Relaxed structures from a DFT study of an adatom of Mn on free-standing monolayer 2H-MoS2

They can include metastable forms and reference structures, such as a clean host or a free molecule. Learned potentials proposed many of the starting structures, and made any amorphous part.

A slab (MnMo36S72, charge -2, net moment 3 μB), relaxed in r2SCAN+rVV10:
109
Lattice="19.0338 0 0 -9.5169 16.4837 0 0 0 19" pbc="T T F"
S 3.165 1.823 7.344
S 6.342 1.825 7.316
S 9.519 1.824 7.316
S 12.698 1.823 7.345
S 1.577 4.576 7.344
S 4.752 4.575 7.311
S 7.931 4.574 7.302
S 11.11 4.576 7.311
S 14.285 4.576 7.345
S -3.164 7.309 7.342
S -0.008 7.308 7.342
S 3.165 7.326 7.316
S 6.342 7.329 7.302
S 9.52 7.328 7.302
S 12.698 7.327 7.317
S -4.756 10.075 7.327
S -1.585 10.067 7.332
S 1.584 10.075 7.327
S 4.753 10.08 7.318
S 7.932 10.079 7.312
S 11.109 10.08 7.318
S -6.355 12.834 7.342
S -3.176 12.823 7.332
S 0.004 12.823 7.332
S 3.184 12.834 7.343
S 6.343 12.832 7.347
S 9.52 12.831 7.347
S -4.778 15.571 7.343
S -1.586 15.563 7.326
S 1.606 15.571 7.343
S -0.017 1.821 7.441
S 15.879 1.822 7.443
S -1.586 4.52 7.412
S -7.979 15.596 7.412
S 4.806 15.595 7.411
S 7.931 15.587 7.445
Mo 3.177 0.007 8.917
Mo 6.346 -0.001 8.879
Mo 9.516 -0.001 8.88
Mo 12.685 0.007 8.917
Mo 4.767 2.748 8.875
Mo 7.931 2.747 8.862
Mo 11.095 2.749 8.875
Mo 1.617 2.765 8.903
Mo 14.244 2.766 8.903
Mo 0.009 5.495 8.917
Mo 3.179 5.501 8.875
Mo 6.347 5.496 8.855
Mo 9.515 5.496 8.855
Mo 12.683 5.501 8.875
Mo 15.853 5.496 8.917
Mo -4.755 8.242 8.88
Mo -1.586 8.24 8.892
Mo 1.585 8.241 8.88
Mo 4.759 8.241 8.862
Mo 7.931 8.239 8.856
Mo 11.104 8.242 8.862
Mo -6.341 10.991 8.88
Mo -3.171 10.989 8.883
Mo -0.001 10.989 8.883
Mo 3.17 10.989 8.88
Mo 6.343 10.98 8.876
Mo 9.519 10.98 8.876
Mo -4.758 13.735 8.892
Mo -1.586 13.735 8.882
Mo 1.586 13.735 8.892
Mo 4.761 13.728 8.918
Mo 7.931 13.697 8.905
Mo 11.102 13.727 8.918
Mo 15.881 0.013 9.013
Mo 19.013 0.015 9.013
Mo 17.449 2.718 9.013
S 6.356 1.837 10.425
S 9.506 1.836 10.425
S 4.773 4.587 10.42
S 7.931 4.582 10.409
S 11.089 4.588 10.42
S 3.182 7.331 10.425
S 6.349 7.324 10.41
S 9.513 7.324 10.41
S 12.681 7.332 10.425
S -4.759 10.072 10.434
S -1.585 10.076 10.439
S 1.587 10.073 10.434
S 4.756 10.062 10.426
S 7.931 10.054 10.421
S 11.106 10.062 10.426
S -3.167 12.819 10.439
S -0.005 12.818 10.439
S -4.744 15.566 10.449
S -1.586 15.567 10.433
S 1.571 15.566 10.449
S 3.211 1.846 10.457
S 12.651 1.846 10.457
S -1.585 4.608 10.496
S 1.619 4.605 10.457
S 14.243 4.605 10.457
S -3.176 7.34 10.451
S 0.005 7.339 10.45
S -6.333 12.807 10.451
S 3.162 12.807 10.451
S 6.338 12.78 10.458
S 9.524 12.779 10.458
S -7.903 15.553 10.497
S 4.73 15.552 10.498
S 7.931 15.432 10.649
S 0.116 1.898 10.652
S 15.746 1.899 10.65
Mn 17.447 0.914 11.698

A slab (MnMo36S72, charge -2, net moment 1 μB), relaxed in HSE06:
109
Lattice="18.902 0 0 -9.451 16.3696 0 0 0 19" pbc="T T F"
S 0 1.807 7.385
S 3.148 1.812 7.369
S 6.301 1.819 7.355
S 9.453 1.819 7.355
S 12.606 1.813 7.369
S 15.753 1.807 7.385
S -1.574 4.539 7.36
S 1.576 4.547 7.356
S 4.726 4.548 7.355
S 7.877 4.548 7.355
S 11.028 4.548 7.355
S 14.178 4.547 7.356
S -3.149 7.276 7.351
S 0 7.276 7.351
S 3.152 7.276 7.355
S 6.306 7.282 7.369
S 9.448 7.282 7.368
S 12.602 7.276 7.355
S -4.731 10.008 7.36
S -1.574 10.003 7.35
S 1.583 10.008 7.36
S 4.736 10.01 7.384
S 7.877 10.007 7.405
S 11.017 10.01 7.384
S -6.31 12.737 7.384
S -3.15 12.732 7.355
S 0.001 12.732 7.355
S 3.162 12.738 7.385
S -7.878 15.459 7.406
S -4.732 15.461 7.368
S -1.574 15.46 7.355
S 1.583 15.461 7.369
S 4.729 15.459 7.406
S 6.306 12.735 7.454
S 9.449 12.734 7.453
S 7.876 15.455 7.454
Mo 3.158 0.004 8.928
Mo 6.305 0 8.902
Mo 9.448 0.001 8.902
Mo 12.595 0.004 8.929
Mo -1.574 2.738 8.924
Mo 1.578 2.74 8.912
Mo 4.728 2.732 8.902
Mo 7.877 2.729 8.898
Mo 11.025 2.732 8.902
Mo 14.176 2.74 8.912
Mo -3.148 5.46 8.899
Mo 0 5.46 8.899
Mo 3.15 5.457 8.899
Mo 6.3 5.453 8.902
Mo 9.454 5.453 8.902
Mo 12.603 5.457 8.899
Mo -4.721 8.185 8.899
Mo -1.574 8.185 8.894
Mo 1.573 8.185 8.899
Mo 4.717 8.178 8.912
Mo 7.877 8.177 8.928
Mo 11.037 8.178 8.912
Mo -6.291 10.908 8.924
Mo -3.147 10.91 8.899
Mo -0.001 10.91 8.899
Mo 3.143 10.909 8.924
Mo -4.714 13.637 8.912
Mo -1.574 13.641 8.899
Mo 1.565 13.637 8.912
Mo 0.04 0.022 8.958
Mo 15.713 0.023 8.958
Mo 6.302 10.868 8.957
Mo 9.452 10.868 8.957
Mo 7.878 13.641 8.968
Mo -7.836 13.664 8.957
Mo 4.687 13.665 8.958
S 6.305 1.821 10.444
S 9.448 1.821 10.445
S 4.724 4.549 10.445
S 7.877 4.543 10.444
S 11.029 4.549 10.445
S 1.577 4.561 10.449
S 14.176 4.562 10.449
S -3.145 7.278 10.442
S -0.004 7.278 10.442
S 3.14 7.267 10.448
S 12.614 7.267 10.448
S -1.574 9.999 10.442
S -3.136 12.726 10.448
S -0.012 12.726 10.449
S -1.574 15.458 10.445
S 3.16 1.834 10.457
S 12.593 1.834 10.458
S 0.014 1.859 10.475
S 15.739 1.86 10.475
S -1.574 4.563 10.452
S 6.293 7.26 10.457
S 9.46 7.26 10.457
S -4.711 9.996 10.452
S 1.562 9.996 10.452
S 4.698 9.972 10.475
S 7.877 9.963 10.5
S 11.055 9.972 10.474
S -6.258 12.723 10.474
S 3.109 12.724 10.475
S -7.839 15.481 10.501
S -4.707 15.461 10.457
S 1.558 15.461 10.458
S 4.691 15.481 10.501
S 6.142 12.64 10.648
S 9.612 12.64 10.649
S 7.876 15.644 10.649
Mn 7.877 13.641 11.65

A slab (MnMo36S72, charge +2, net moment 5 μB), relaxed in HSE06:
109
Lattice="18.902 0 0 -9.451 16.3696 0 0 0 19" pbc="T T F"
S 3.151 1.82 7.221
S 6.299 1.823 7.19
S 9.451 1.822 7.177
S 12.604 1.823 7.19
S 15.751 1.82 7.221
S -1.58 4.534 7.209
S 1.58 4.534 7.209
S 4.728 4.544 7.19
S 7.877 4.548 7.176
S 11.026 4.548 7.176
S 14.175 4.544 7.19
S -3.153 7.271 7.18
S 0 7.264 7.185
S 3.153 7.271 7.18
S 6.304 7.274 7.177
S 9.451 7.275 7.176
S 12.599 7.274 7.177
S -4.73 10.004 7.18
S -1.577 10.002 7.175
S 1.578 10.002 7.175
S 4.731 10.004 7.18
S 7.88 10.004 7.19
S 11.022 10.004 7.19
S -6.315 12.735 7.209
S -3.16 12.738 7.185
S 0 12.735 7.175
S 3.161 12.738 7.185
S 6.315 12.735 7.209
S 9.451 12.731 7.221
S -4.735 15.471 7.209
S -1.578 15.465 7.18
S 1.578 15.465 7.18
S 4.735 15.471 7.209
S 0 1.816 7.257
S -7.879 15.462 7.257
S 7.879 15.462 7.257
Mo 6.309 0.004 8.741
Mo 9.451 0.003 8.727
Mo 12.593 0.004 8.741
Mo 7.88 2.732 8.73
Mo 11.022 2.732 8.73
Mo 0 5.455 8.748
Mo 3.158 5.462 8.741
Mo 6.306 5.459 8.73
Mo 9.451 5.457 8.725
Mo 12.596 5.458 8.73
Mo 15.744 5.462 8.741
Mo -1.577 8.184 8.727
Mo 1.577 8.184 8.727
Mo 4.728 8.184 8.727
Mo 7.877 8.18 8.73
Mo 11.025 8.18 8.73
Mo 14.174 8.184 8.727
Mo -3.152 10.912 8.727
Mo 0 10.913 8.721
Mo 3.152 10.912 8.727
Mo 6.3 10.904 8.741
Mo 12.603 10.904 8.741
Mo -4.727 13.643 8.749
Mo -1.575 13.643 8.727
Mo 1.575 13.643 8.727
Mo 4.727 13.643 8.749
Mo 0 0 8.798
Mo 3.169 0.015 8.784
Mo 15.733 0.015 8.784
Mo 1.598 2.737 8.784
Mo 4.737 2.735 8.754
Mo 14.166 2.735 8.754
Mo 17.305 2.737 8.784
Mo 9.451 10.901 8.754
Mo 7.88 13.618 8.784
Mo 11.023 13.618 8.784
S 3.186 1.84 10.322
S 6.323 1.824 10.29
S 9.451 1.821 10.277
S 12.579 1.824 10.29
S 15.716 1.84 10.322
S 0 1.879 10.343
S -1.591 4.582 10.303
S 1.591 4.582 10.303
S 4.741 4.564 10.29
S 7.882 4.551 10.277
S 11.02 4.551 10.277
S 14.161 4.564 10.29
S -3.154 7.287 10.28
S 0 7.287 10.281
S 3.155 7.287 10.28
S 6.303 7.275 10.277
S 9.451 7.269 10.277
S 12.6 7.275 10.277
S -4.717 9.995 10.28
S -1.573 10.005 10.272
S 1.573 10.005 10.272
S 4.718 9.995 10.28
S 7.869 9.982 10.29
S 11.033 9.982 10.29
S -6.278 12.702 10.303
S -3.14 12.727 10.281
S 0 12.73 10.272
S 3.141 12.727 10.281
S 6.279 12.702 10.303
S 9.451 12.691 10.322
S -7.824 15.431 10.343
S 7.825 15.431 10.343
S -4.688 15.457 10.303
S -1.563 15.458 10.28
S 1.563 15.458 10.28
S 4.688 15.457 10.303
Mn 0 0 11.825

A slab (MnMo36S72, charge +1, net moment 6 μB), relaxed in HSE06:
109
Lattice="18.902 0 0 -9.451 16.3696 0 0 0 19" pbc="T T F"
S 0.004 1.81 7.029
S 3.153 1.817 7.018
S 6.302 1.819 7.011
S 9.451 1.819 7.011
S 12.601 1.817 7.019
S 15.75 1.81 7.029
S -1.574 4.54 7.017
S 1.577 4.544 7.014
S 4.727 4.546 7.012
S 7.877 4.546 7.011
S 11.026 4.546 7.012
S 14.176 4.544 7.014
S -3.151 7.274 7.012
S 0.002 7.274 7.012
S 3.154 7.275 7.014
S 6.303 7.274 7.018
S 9.45 7.274 7.019
S 12.6 7.275 7.014
S -4.73 10.006 7.017
S -1.574 10.005 7.012
S 1.582 10.007 7.017
S 4.735 10.005 7.029
S 7.877 10.002 7.035
S 11.018 10.005 7.029
S -6.306 12.738 7.029
S -3.151 12.733 7.014
S 0.002 12.733 7.015
S 3.157 12.738 7.029
S -7.874 15.46 7.035
S -4.725 15.461 7.019
S -1.574 15.461 7.012
S 1.576 15.461 7.019
S 4.725 15.46 7.035
S 6.307 12.735 7.059
S 9.447 12.734 7.059
S 7.877 15.454 7.059
Mo 0.016 0.003 8.59
Mo 3.159 0.004 8.574
Mo 6.304 0.001 8.562
Mo 9.449 0.001 8.562
Mo 12.594 0.004 8.574
Mo 15.737 0.003 8.591
Mo -1.574 2.725 8.573
Mo 1.58 2.73 8.569
Mo 4.729 2.729 8.562
Mo 7.877 2.728 8.56
Mo 11.024 2.729 8.562
Mo 14.173 2.73 8.569
Mo -3.15 5.455 8.562
Mo 0.002 5.455 8.562
Mo 3.153 5.455 8.561
Mo 6.302 5.453 8.562
Mo 9.451 5.453 8.562
Mo 12.601 5.455 8.561
Mo -4.726 8.184 8.562
Mo -1.574 8.184 8.559
Mo 1.577 8.184 8.562
Mo 4.726 8.179 8.569
Mo 7.877 8.175 8.574
Mo 11.027 8.179 8.569
Mo -6.302 10.914 8.573
Mo -3.15 10.914 8.562
Mo 0.001 10.914 8.562
Mo 3.153 10.914 8.573
Mo 6.306 10.898 8.59
Mo 9.447 10.898 8.59
Mo -4.72 13.643 8.569
Mo -1.574 13.642 8.561
Mo 1.572 13.643 8.569
Mo 7.877 13.641 8.609
Mo -7.865 13.652 8.591
Mo 4.716 13.652 8.591
S 0.01 1.836 10.124
S 3.161 1.827 10.117
S 6.305 1.82 10.11
S 9.449 1.82 10.11
S 12.593 1.827 10.117
S 15.744 1.836 10.124
S 4.727 4.546 10.11
S 7.877 4.543 10.11
S 11.026 4.546 10.11
S -1.574 4.551 10.112
S 1.578 4.552 10.112
S 14.175 4.552 10.112
S -3.149 7.275 10.108
S 0 7.275 10.108
S 3.148 7.27 10.112
S 6.298 7.262 10.117
S 9.455 7.262 10.117
S 12.606 7.27 10.112
S -4.72 10.001 10.112
S -1.574 10.002 10.108
S 1.572 10.001 10.112
S 4.716 9.987 10.124
S 7.877 9.975 10.136
S 11.038 9.987 10.124
S -6.281 12.73 10.124
S -3.144 12.731 10.112
S -0.005 12.731 10.112
S 3.132 12.73 10.124
S 6.274 12.715 10.149
S 9.479 12.715 10.149
S -7.851 15.474 10.137
S -4.712 15.463 10.117
S -1.574 15.461 10.11
S 1.564 15.463 10.117
S 4.702 15.474 10.137
S 7.877 15.492 10.149
Mn 7.877 13.641 11.989

A slab (MnMo36S72, net moment 3 μB), relaxed in HSE06:
109
Lattice="18.902 0 0 -9.451 16.3696 0 0 0 19" pbc="T T F"
S 0.001 1.802 7.337
S 3.144 1.808 7.315
S 6.295 1.811 7.296
S 9.45 1.812 7.291
S 12.603 1.812 7.304
S 15.753 1.809 7.326
S -1.573 4.54 7.299
S 1.574 4.543 7.296
S 4.722 4.539 7.292
S 7.873 4.539 7.287
S 11.026 4.54 7.285
S 14.179 4.545 7.289
S -3.149 7.277 7.286
S 0.002 7.277 7.289
S 3.15 7.275 7.292
S 6.299 7.268 7.297
S 9.451 7.268 7.294
S 12.603 7.275 7.286
S -4.732 10.011 7.299
S -1.574 10.007 7.291
S 1.585 10.01 7.301
S 4.738 10.006 7.317
S 7.872 9.99 7.322
S 11.019 10.004 7.311
S -6.322 12.744 7.335
S -3.155 12.734 7.3
S 0.003 12.733 7.299
S 3.168 12.744 7.328
S -4.738 15.458 7.317
S -1.578 15.458 7.298
S 1.58 15.459 7.309
S 4.731 15.459 7.347
S 6.328 12.742 7.399
S 9.424 12.74 7.404
S -7.888 15.456 7.365
S 7.876 15.454 7.405
Mo 9.446 -0.001 8.846
Mo 4.726 2.727 8.847
Mo 7.874 2.723 8.838
Mo 11.022 2.728 8.84
Mo 6.299 5.446 8.838
Mo 9.452 5.446 8.834
Mo -3.15 5.462 8.837
Mo 0.001 5.462 8.841
Mo 3.15 5.456 8.84
Mo 12.601 5.456 8.832
Mo -4.723 8.183 8.836
Mo -1.574 8.186 8.835
Mo 1.575 8.184 8.84
Mo 4.72 8.173 8.848
Mo 11.033 8.172 8.843
Mo -3.148 10.911 8.843
Mo 0 10.912 8.843
Mo -1.575 13.639 8.845
Mo -3.149 16.368 8.85
Mo 0.024 0.024 8.926
Mo 3.155 0.004 8.883
Mo 12.592 0.007 8.87
Mo 15.721 0.03 8.911
Mo -1.576 2.74 8.87
Mo 1.579 2.741 8.861
Mo 14.17 2.741 8.852
Mo 7.877 8.161 8.854
Mo -6.299 10.908 8.865
Mo 3.152 10.911 8.863
Mo 6.316 10.861 8.883
Mo 9.447 10.852 8.879
Mo -4.718 13.637 8.863
Mo 1.568 13.639 8.858
Mo -7.855 13.656 8.919
Mo 4.704 13.665 8.902
Mo 7.879 13.67 8.957
S 3.161 1.837 10.41
S 6.305 1.82 10.392
S 9.447 1.82 10.388
S 12.588 1.837 10.4
S 0.015 1.875 10.43
S 15.73 1.874 10.424
S 4.725 4.547 10.389
S 7.877 4.54 10.383
S 11.027 4.546 10.382
S -1.577 4.571 10.397
S 1.578 4.566 10.395
S 14.173 4.564 10.388
S -3.148 7.279 10.383
S -0.002 7.28 10.386
S 3.143 7.269 10.391
S 6.294 7.251 10.393
S 9.46 7.25 10.39
S 12.609 7.266 10.384
S 7.879 9.943 10.428
S -4.714 9.992 10.394
S -1.574 9.999 10.388
S 1.568 9.996 10.395
S 4.712 9.971 10.411
S 11.047 9.964 10.412
S -6.262 12.717 10.425
S -3.138 12.723 10.398
S -0.009 12.726 10.397
S 3.119 12.726 10.418
S -4.706 15.458 10.411
S -1.575 15.457 10.394
S 1.556 15.462 10.404
S 4.688 15.483 10.445
S 6.233 12.678 10.486
S -7.843 15.478 10.459
S 9.565 12.633 10.55
S 7.861 15.686 10.606
Mn 7.924 13.716 11.715

A slab (MnMo36S72, net moment 5 μB), relaxed in HSE06:
109
Lattice="18.902 0 0 -9.451 16.3696 0 0 0 19" pbc="T T F"
S 0.003 1.812 7.04
S 3.151 1.82 7.029
S 6.301 1.819 7.021
S 9.451 1.819 7.021
S 12.601 1.82 7.03
S 15.749 1.812 7.041
S -1.575 4.543 7.029
S 1.574 4.547 7.024
S 4.726 4.547 7.022
S 7.876 4.547 7.021
S 11.026 4.547 7.022
S 14.177 4.547 7.025
S -3.151 7.275 7.023
S 0 7.275 7.023
S 3.15 7.276 7.024
S 6.3 7.275 7.029
S 9.451 7.275 7.029
S 12.602 7.276 7.025
S -4.729 10.006 7.029
S -1.576 10.004 7.023
S 1.578 10.006 7.028
S 4.732 10.004 7.04
S 7.876 9.998 7.042
S 11.018 10.005 7.04
S -6.305 12.738 7.04
S -3.151 12.731 7.024
S 0 12.731 7.024
S 3.154 12.738 7.04
S -7.87 15.464 7.041
S -4.724 15.46 7.029
S -1.575 15.46 7.022
S 1.574 15.46 7.029
S 4.72 15.463 7.042
S 6.303 12.733 7.071
S 9.447 12.735 7.071
S 7.876 15.455 7.072
Mo 0.032 0.006 8.597
Mo 3.159 0.005 8.582
Mo 6.305 0.002 8.57
Mo 9.447 0.002 8.57
Mo 12.594 0.004 8.583
Mo 15.721 0.005 8.598
Mo -1.575 2.73 8.584
Mo 1.578 2.736 8.577
Mo 4.729 2.731 8.57
Mo 7.876 2.728 8.568
Mo 11.023 2.731 8.571
Mo 14.174 2.735 8.578
Mo -3.15 5.458 8.572
Mo 0 5.458 8.572
Mo 3.151 5.456 8.57
Mo 6.3 5.452 8.57
Mo 9.451 5.452 8.571
Mo 12.601 5.456 8.571
Mo -4.724 8.184 8.572
Mo -1.575 8.185 8.57
Mo 1.573 8.184 8.572
Mo 4.72 8.179 8.577
Mo 7.876 8.176 8.582
Mo 11.03 8.179 8.578
Mo -6.299 10.913 8.584
Mo -3.149 10.912 8.572
Mo -0.002 10.912 8.572
Mo 3.148 10.912 8.583
Mo 6.31 10.883 8.597
Mo 9.44 10.884 8.598
Mo -4.718 13.64 8.577
Mo -1.575 13.642 8.571
Mo 1.567 13.64 8.577
Mo 7.874 13.64 8.622
Mo -7.855 13.667 8.597
Mo 4.704 13.665 8.597
S 0.009 1.835 10.131
S 3.159 1.83 10.123
S 6.304 1.821 10.117
S 9.448 1.821 10.117
S 12.592 1.829 10.123
S 15.743 1.835 10.131
S 4.726 4.547 10.118
S 7.876 4.544 10.117
S 11.025 4.547 10.118
S -1.575 4.554 10.122
S 1.576 4.554 10.121
S 14.175 4.554 10.121
S -3.149 7.276 10.119
S -0.002 7.276 10.118
S 3.145 7.271 10.121
S 6.296 7.262 10.123
S 9.455 7.263 10.123
S 12.606 7.271 10.121
S -4.719 10 10.122
S -1.575 10.002 10.118
S 1.568 10 10.122
S 4.715 9.987 10.131
S 7.875 9.969 10.148
S 11.036 9.988 10.131
S -6.282 12.732 10.131
S -3.144 12.73 10.121
S -0.007 12.73 10.121
S 3.131 12.731 10.131
S -7.845 15.478 10.148
S -4.711 15.463 10.123
S -1.575 15.461 10.118
S 1.561 15.462 10.123
S 4.695 15.477 10.149
S 6.268 12.713 10.163
S 9.482 12.715 10.164
S 7.876 15.496 10.164
Mn 7.875 13.64 11.979

A slab (MnMo36S72, charge -1, net moment 4 μB), relaxed in HSE06:
109
Lattice="18.902 0 0 -9.451 16.3696 0 0 0 19" pbc="T T F"
S 6.302 1.819 7.044
S 9.451 1.819 7.044
S 1.575 4.547 7.048
S 4.724 4.547 7.044
S 7.876 4.546 7.044
S 11.027 4.547 7.044
S 14.176 4.547 7.048
S -3.15 7.275 7.046
S -0.001 7.275 7.046
S 3.15 7.275 7.048
S 12.601 7.275 7.048
S -1.575 10.002 7.046
S -3.15 12.732 7.048
S -0.001 12.731 7.048
S -1.575 15.458 7.044
S 0.001 1.812 7.065
S 3.151 1.818 7.053
S 12.601 1.817 7.053
S 15.751 1.812 7.066
S -1.575 4.542 7.052
S 6.301 7.274 7.053
S 9.45 7.274 7.053
S -4.73 10.006 7.051
S 1.579 10.006 7.051
S 4.731 10.005 7.065
S 7.875 9.995 7.066
S 11.019 10.006 7.065
S -6.306 12.736 7.065
S 3.155 12.736 7.065
S 6.307 12.734 7.1
S 9.444 12.736 7.102
S -7.869 15.464 7.066
S -4.726 15.461 7.052
S 1.576 15.461 7.052
S 4.719 15.463 7.067
S 7.876 15.452 7.101
Mo 0.036 0.005 8.621
Mo 3.159 0.005 8.604
Mo 6.306 0.001 8.591
Mo 9.446 0.001 8.591
Mo 12.594 0.004 8.604
Mo 15.718 0.004 8.621
Mo -1.575 2.732 8.606
Mo 1.579 2.735 8.599
Mo 4.729 2.732 8.591
Mo 7.876 2.728 8.588
Mo 11.023 2.731 8.591
Mo 14.173 2.734 8.599
Mo -3.149 5.458 8.593
Mo -0.001 5.458 8.593
Mo 3.151 5.455 8.591
Mo 6.299 5.451 8.591
Mo 9.452 5.451 8.591
Mo 12.6 5.456 8.591
Mo -4.724 8.185 8.593
Mo -1.575 8.184 8.59
Mo 1.573 8.185 8.593
Mo 4.721 8.178 8.599
Mo 7.876 8.175 8.604
Mo 11.029 8.178 8.599
Mo -6.297 10.911 8.606
Mo -3.15 10.911 8.593
Mo -0.001 10.911 8.593
Mo 3.147 10.91 8.605
Mo 6.313 10.879 8.621
Mo 9.437 10.88 8.621
Mo -4.718 13.641 8.598
Mo -1.575 13.642 8.591
Mo 1.567 13.641 8.599
Mo -7.854 13.67 8.621
Mo 4.704 13.668 8.621
Mo 7.873 13.641 8.652
S 3.16 1.829 10.142
S 6.305 1.821 10.134
S 9.447 1.82 10.135
S 12.592 1.828 10.142
S 4.725 4.547 10.136
S 7.876 4.542 10.135
S 11.027 4.547 10.136
S -1.575 4.555 10.141
S 1.577 4.554 10.139
S 14.174 4.554 10.139
S -3.148 7.277 10.137
S -0.003 7.276 10.137
S 3.145 7.269 10.139
S 6.296 7.261 10.142
S 9.455 7.261 10.142
S 12.606 7.27 10.139
S -4.719 9.999 10.141
S -1.575 10 10.137
S 1.568 9.999 10.141
S -3.143 12.73 10.139
S -0.008 12.73 10.139
S -4.712 15.463 10.142
S -1.575 15.459 10.136
S 1.562 15.463 10.142
S 0.008 1.838 10.151
S 15.743 1.837 10.151
S 4.713 9.986 10.151
S 7.875 9.965 10.17
S 11.038 9.987 10.151
S -6.28 12.729 10.151
S 3.13 12.729 10.151
S 6.263 12.709 10.185
S 9.487 12.71 10.185
S -7.842 15.479 10.171
S 4.693 15.478 10.17
S 7.876 15.503 10.186
Mn 7.874 13.64 11.956

A slab (MnMo36S72, charge +2, net moment 5 μB), relaxed in rev-vdW-DF2:
109
Lattice="19.0201 0 0 -9.5101 16.4719 0 0 0 19" pbc="T T F"
S 0.005 1.816 7.244
S 3.173 1.826 7.225
S 6.341 1.831 7.211
S 9.509 1.831 7.211
S 12.677 1.827 7.226
S 15.845 1.816 7.244
S -1.585 4.563 7.221
S 1.588 4.57 7.216
S 4.758 4.574 7.212
S 7.925 4.574 7.211
S 11.092 4.574 7.213
S 14.262 4.571 7.216
S -3.173 7.319 7.211
S 0.003 7.319 7.211
S 3.176 7.321 7.216
S 6.345 7.32 7.225
S 9.505 7.32 7.226
S 12.674 7.321 7.216
S -4.766 10.072 7.221
S -1.585 10.07 7.211
S 1.596 10.072 7.221
S 4.77 10.069 7.244
S 11.08 10.069 7.244
S -6.35 12.823 7.244
S -3.173 12.817 7.216
S 0.003 12.817 7.216
S 3.18 12.823 7.244
S -4.757 15.561 7.225
S -1.585 15.561 7.212
S 1.587 15.561 7.226
S 7.925 10.065 7.255
S 6.345 12.814 7.292
S 9.505 12.814 7.292
S -7.924 15.557 7.254
S 4.754 15.558 7.254
S 7.925 15.551 7.292
Mo 0.023 0.007 8.84
Mo 3.182 0.007 8.809
Mo 6.345 0.005 8.785
Mo 9.506 0.005 8.785
Mo 12.668 0.007 8.81
Mo 15.827 0.007 8.84
Mo 1.594 2.75 8.797
Mo 4.761 2.747 8.785
Mo 7.925 2.745 8.781
Mo 11.089 2.747 8.786
Mo 14.256 2.75 8.797
Mo 17.435 2.741 8.804
Mo 0.002 5.489 8.783
Mo 3.174 5.488 8.782
Mo 6.342 5.484 8.785
Mo 9.508 5.485 8.786
Mo 12.676 5.488 8.783
Mo 15.848 5.489 8.783
Mo -1.585 8.236 8.778
Mo 1.587 8.235 8.783
Mo 4.756 8.226 8.797
Mo 7.925 8.222 8.81
Mo 11.095 8.226 8.797
Mo 14.263 8.235 8.783
Mo -3.17 10.984 8.783
Mo 0 10.984 8.783
Mo 3.173 10.983 8.804
Mo 6.345 10.958 8.84
Mo 9.505 10.958 8.84
Mo 12.677 10.983 8.804
Mo -7.908 13.743 8.84
Mo -4.747 13.732 8.797
Mo -1.585 13.731 8.783
Mo 1.577 13.732 8.797
Mo 4.738 13.743 8.84
Mo 7.925 13.727 8.855
S -3.168 7.322 10.348
S -0.002 7.322 10.348
S -1.585 10.064 10.348
S 3.187 1.847 10.366
S 6.346 1.834 10.354
S 9.504 1.834 10.354
S 12.663 1.847 10.367
S 0.017 1.864 10.379
S 15.834 1.864 10.38
S -1.585 4.585 10.357
S 1.59 4.586 10.356
S 4.757 4.574 10.354
S 7.925 4.568 10.354
S 11.092 4.574 10.355
S 14.26 4.586 10.356
S 3.163 7.311 10.356
S 6.334 7.298 10.366
S 9.516 7.298 10.367
S 12.687 7.312 10.356
S 4.734 10.035 10.379
S 7.925 10.024 10.398
S 11.116 10.035 10.38
S -4.747 10.061 10.357
S 1.577 10.061 10.357
S -6.303 12.809 10.379
S -3.158 12.81 10.356
S -0.012 12.81 10.356
S 3.133 12.809 10.379
S 6.28 12.777 10.422
S 9.57 12.777 10.422
S -7.889 15.578 10.398
S -4.732 15.563 10.366
S -1.585 15.56 10.354
S 1.562 15.563 10.366
S 4.719 15.578 10.398
S 7.925 15.626 10.422
Mn 7.926 13.727 11.789
